Compound; Symmetry; System; Method; Remark; Result
the reaction hfac* → CF3C(O)CC(CF3)O* + H* on Ir(211); -; hfac: hexafluoroacetylacetonate; harmonic transition-state theory on r2SCAN+rVV10//rev-vdW-DF2; the same calculation in rev-vdW-DF2 missed its lab check on barriers; "base-10 logarithm of the forward reaction rate constant in s⁻¹ at 200 °C 5.4; base-10 logarithm of the forward reaction rate constant in s⁻¹ at 300 °C 6.7; base-10 logarithm of the forward reaction rate constant in s⁻¹ at 400 °C 7.7; log10(k_rev/s⁻¹) at 300 °C, per site at unit coverages 3.2"
cyclo[C(CHCH3)CHCHCHCH] adsorbed on Ru(0001); -; -; RPBE//rev-vdW-DF2; the same calculation in rev-vdW-DF2 missed its lab check on binding energies; "ΔG of adsorption at 200 °C and a pressure of 10 Pa, harmonic adsorbate model -0.32 eV; ΔG of adsorption at 300 °C and a pressure of 10 Pa, harmonic adsorbate model -0.02 eV; ΔG of adsorption at 400 °C and a pressure of 10 Pa, harmonic adsorbate model 0.28 eV"
the reaction Mo(PhMe)* → Mo* + PhMe* on Mo(110); -; -; rev-vdW-DF2; this method puts whole depositions too far uphill; energy change of the surface reaction, each species adsorbed on its own -0.02 eV
combined attack of HF(aq) and H3O⁺(aq) that cleaves the Si–N bond in silicon nitride modeled as the cluster Si(OH)3-NHSiF3; -; 3 further explicit waters, etchant at 1 mol/L, its parts already together, associative path; LC-ωPBE-D3(BJ)/SMD//B3LYP-D4; "this method missed its lab check; the change with temperature is unreliable; ωB97M-V's Si-N barriers are far below those from measured etch rates"; log10 of the pseudo-first-order Eyring rate constant per bond in s⁻¹ at 80 °C and 1 mol/L preassociated etchant 2.6
second intermediate in the aqueous cleavage of the Si-N bond of Si(NH2)2(OH)-NHSiH3 (a cluster model of silicon nitride) by F⁻; -; "3 further explicit waters, etchant at 1 mol/L, associative path; at this point: adduct"; ωB97M-V/SMD//B3LYP-D4; -; "Si-N Wiberg bond order (bond to the leaving group) 0.31; charge of the central Si in Knizia's intrinsic atomic orbital scheme 1.81 e; IAO charge on the leaving N -0.95 e; new-bond Si–F Wiberg index 0.50"
a C vacancy in a stack of amorphous HfO2 between Ti3AlC(001) electrodes; -; 2.0 Å inside the electrode from interface 1, at a site bonded to 6 Ti, 7.2×10¹³ per cm²; LAK; "one site in one model; far spins add noise; not checked against measurements"; formation energy at the electrode's Fermi level (against graphite) 2.15 eV
COOH* on Si-terminated TiSi2(021) (C49 phase, cell with a < c < b); -; -; rev-vdW-DF2; -; "net atoms-in-molecules (AIM) charge of the adsorbate -0.82 e; work-function difference between the surface with and without the adsorbate, one adsorbate per 1.36 nm² -0.45 eV; upper end of the adsorbate's harmonic vibrational spectrum 3516 cm^-1"
zinc-blende GaSb; -; In substituting for Ga, neutral, 1e20 defects/cm³, 300 K, relaxation-time approximation; HSE06 (partly with r2SCAN force constants) + T-matrix and Boltzmann transport; the same calculation in r2SCAN missed its lab check; "phonon frequency at 50% thermal conductivity accumulation 1.1 THz; cutoff phonon mean free path for 50% accumulation of κ_lat 640 nm"
methylated a-SiO2 representing SiOCH, with surface densities of 2.8 nm⁻² for Si-CH3 and 1.4 nm⁻² for OH; -; reaction O-H* + Ru(PhEt)(Et-chd) → O-Ru(PhEt)(Et-chd·H)* (Ru(PhEt)(Et-chd) = (1-ethyl-1,4-cyclohexadiene)(ethylbenzene)ruthenium), 1.45 nm² cell; HSE06-D3(BJ)//r2SCAN+rVV10; "r2SCAN+rVV10 missed its lab check on barriers; a lower path may exist; one patch of a glass that a learned potential made; the slab may have a lower form"; "ΔE‡ (from the adsorbed state) 1.45 eV; transition-state energy relative to the separated reactants 0.44 eV"
clean Cu(111); -; ordered monolayer of the carboxylic acid C3H6O2 (R-COOH → RCOO* + ½ H2, R = ethyl), 4.55 molecules per nm², 1 per cell; r2SCAN+rVV10 on rev-vdW-DF2 geometries; not checked against measurements; "reaction energy per molecule relative to the uncoated surface and gas-phase molecules (negative = favorable) -0.95 eV; work function of the unfunctionalized surface 4.94 eV"
gas-phase reaction between TaCl5 and SiH3 yielding TaCl4 and SiH3Cl by abstraction; -; -; PW6B95-D3(BJ)//ωB97X-D3(BJ); "the same calculation in ωB97M-V missed its lab check on transition metals' reaction enthalpies; strong spin-orbit coupling is left out"; Δ_rH(298 K) -100.5 kJ/mol
single molybdenum adatom on the (111) surface of rhodium with quarter-monolayer carbon coverage; -; -; DFT-PBEsol; "the same calculation in r2SCAN+rVV10 missed its lab check on metal adatoms; the added element's arrangement is assumed"; energy change on adsorbing an isolated atom on the surface (negative if bound) -7.606 eV
YCu4In; F-43m; r2SCAN structure; HSE06 + Boltzmann transport with a constant mean free path; "not checked against measurements; its Fermi surface is small, so slight doping could change this greatly"; "three-axis-averaged transverse orbital Δρ/ρ(0) at Bℓ = 100 T nm (ℓ the mean free path) 8.2 %; three-axis-averaged transverse orbital Δρ/ρ(0) at Bℓ = 1000 T nm (ℓ the mean free path) 430 %; longitudinal Lorentz-force magnetoresistance Δρ/ρ_0 (three-axis mean, B × mean free path = 100 T nm) 0.30 %; longitudinal Lorentz-force magnetoresistance Δρ/ρ_0 (three-axis mean, B × mean free path = 1000 T nm) 2.4 %"
4H-SiC(0001), with one H on each top Si atom, after adsorbing 6.1 H per nm²; -; removal of one surface atom as SiH4(g), 0.98 nm² cell; RPBE//r2SCAN+rVV10; "not checked against measurements; a rebuilt layer, which a real surface needn't reach; an upper bound; on the hexagonally stacked one of this polytype's two terraces"; E_removal (easiest site found, any ligands from the surface) 1.67 eV
MoP; P-6m2; free-standing 0.84 nm thick (10-10) film, 6 atomic layers, unlike faces with the top one P-terminated, with 9.7 N atoms/nm² adsorbed in an ordered layer on the top face; PBEsol on rescaled r2SCAN geometries; this method missed its lab check on elements' work functions; average work function of the top and bottom surfaces 4.68 eV
clean monoclinic HfO2(-111) surface; -; "etch step *HfF + HF(g) → *HfF-F + H (on 1 O) (HF splitting its H-F bond; once the site has reacted with 1 HF), 1.31 nm² cell"; r2SCAN+rVV10; the saddle covers only a later part of the step; "zero-point energy (ZPE) contribution to the barrier height, relative to the path's starting point 0.00 eV; ΔZPE of the transition state relative to the separated reactants 0.11 eV"
gas-phase SeO2F2 fragmenting into SeOF2 and atomic oxygen; -; -; r2SCAN-D4//ωB97X-D3(BJ); not checked against measurements; energy required to break the bond at T = 0 K 2.25 eV
wz-AlN with a cation-site Ga concentration of 50%; -; stress-free, one quasi-random Al24Ga24N48 cell, single domain; DFT-PBEsol; the same calculation in r2SCAN+rVV10 missed its lab check; "piezoelectric coefficient d33 3.8 pm/V; piezoelectric coefficient d31 -1.8 pm/V; piezoelectric coefficient d15 -3.4 pm/V; effective thin-film piezoelectric constant d33,f, clamped in plane, along c 2.88 pm/V"
thermal ALD of RhSi on Si-terminated MnP-type RhSi(011) (b < a < c) using RhCl3 followed by SiH4; -; doses: 10 Pa for 2 s then 100 Pa for 10 s, with 5 s purges; a mean-field microkinetic model on r2SCAN+rVV10//rev-vdW-DF2 (worse than guessing on published processes); "this model missed its lab check; growth from the precursor alone may be false; some by-products' volatility is assumed; saturation is unsure, as dense layers rebuild the surface; a dose's limit may be the assumed depth at some temperatures"; "lower limit of the ALD temperature window (scanned from 50 to 400 °C) 150 °C; T_max of the ALD window (temperature scan from 50 to 400 °C) 250 °C"
Si(100)-(2×1), with one H on each dimer atom; -; Mo(CO)6 adsorbed, 1.18 nm² cell; r2SCAN+rVV10; not checked against measurements; E_ads of the molecule (negative = bound) -0.41 eV
GeSi3; P-4m2; Cu substituting for Ge, an ordered alloy; DFT (r2SCAN); may be far off, from a poor partition; "Bader charge of the Cu atom in charge state 0 -0.34 e; Bader charge of the Cu atom in charge state -1 -0.39 e; Bader charge of the Cu atom in charge state -2 -0.40 e"
CaRh3B2; P6/mmm; r2SCAN structure; hybrid DFT (HSE06); -; "a-axis ρ₀λ figure of merit in the constant-mean-free-path approximation 30.9 ×10⁻¹⁶ Ω m²; c-axis ρ₀λ figure of merit in the constant-mean-free-path approximation 17.8 ×10⁻¹⁶ Ω m²; ρ×λ figure of merit (constant mean free path, from the isotropic average of the conductivity tensor) 24.8 ×10⁻¹⁶ Ω m²"
W on Ga's site near the interface of amorphous Al2O3 on amorphous InGa3Zn2O8; -; 6.3 Å into the amorphous InGa3Zn2O8 from interface 1; DFT (r2SCAN); "one site in one model; shallow levels aren't counted; includes a wider rearrangement of the stack"; "stable charge state at the a-InGa3Zn2O8 VBM 3 e; most stable charge state when E_F lies at the CBM of a-InGa3Zn2O8 2 e"
wurtzite ZnO; P63mc; interstitial Pt, with the pure elements as reservoirs; rev-vdW-DF2 with HSE06 band edges; "a lower state may be missing; not checked against measurements"; "defect formation enthalpy with the Fermi energy at midgap 4.75 eV; most stable charge state with the Fermi level at midgap 2 e"